Calculated properties

Cs8Ge8LaSe32Sm7 (space group P1) by HSEsol (remark: 4f moments left out) -> net magnetic moment 0.0 μB/atom